Calculated properties

- trigonal Sc3Y2GaN6 (P3m1, trigonal): PBEsol (remark: doubtful) ε∞ (isotropic average) 7.619, mean long-wavelength refractive index 2.760
- monoclinic Rb2ZnCdOSe2 (Cm, monoclinic): r2SCAN+D4 ε∞ (isotropic average) 4.448, mean long-wavelength refractive index 2.109